Simulation summary

LaAu2In4 (Pnma), neutral La vacancy, La-rich; DFT-r2SCAN; formation energy 2.42 eV
CuSbS3 (P21/c), neutral Sb vacancy, Sb-rich; r2SCAN+rVV10; formation energy 1.36 eV